Computed values

TiPt (space group P4/mmm), (110) surface, 13.8 Å film
functional: DFT-HSE06
remark: doubtful: it includes the strain energy of another functional's geometry
surface energy: 2.35 J m-2